Simulation summary

Q: What does r2SCAN+rVV10 give for CsPt2S3 [No. 166]?
A: The CBM effective mass is 0.54 m₀.

Q: What does r2SCAN give for Na3AsSO3·7H2O [P21]?
A: The distance to the convex hull is 0.0 meV/atom, the energy of cohesion is 3.64 eV per atom and the density is 2.00 g cm⁻³.

Q: What does r2SCAN give for Mg17Ga12 [No. 217]?
A: The CIE 1976 lightness is 93, the redness (a*) is 0.00, the CIELAB b* is -1 and the CIELAB chroma is 1.

Task: estimate the r2SCAN result for La4Mg [No. 139].
Answer: ΔEf -0.07 eV per atom

Task: estimate the r2SCAN result for CaPtInSn [No. 36].
Answer: shear modulus μ 39.4 GPa, E 101 GPa, Poisson coefficient 0.28, density 8.60 g cm⁻³, hydrostatic bulk modulus 75.3 GPa and universal anisotropy index A^U 0.79

Task: estimate the r2SCAN+rVV10 result for HgGeSe [No. 11].
Answer: electronic density of states at the Fermi level N(EF) 0.092 per eV per atom

Q: What does r2SCAN+U give for Ra2GdUO6 [No. 225]?
A: The Bader partial charge averaged over Ra sites is 1.62 e, the Bader partial charge averaged over Gd sites is 2.12 e, the Bader partial charge averaged over U sites is 2.76 e and the Bader partial charge averaged over O sites is -1.35 e.

Task: estimate the r2SCAN+rVV10 result for Na2AgCdBr6 [No. 1].
Answer: magnetic moment 0.00 μ_B/atom